First-principles data

crystal, case, functional, remark, harmonic TST attempt frequency for the [010] hop [THz], "abs(ν‡), imaginary mode at the transition state, along [010] [THz]"
single Si vacancy at the Si-terminated (10-11) surface of C40 NbSi2, surface atoms displaced to the lowest-energy structure found in the as-cut cell, r²SCAN, not checked against measurements; its lowest form is 2 × Si vacancy plus Si adatom; a lower path may exist; this form of the face wouldn't be stable in equilibrium, 22, 4.2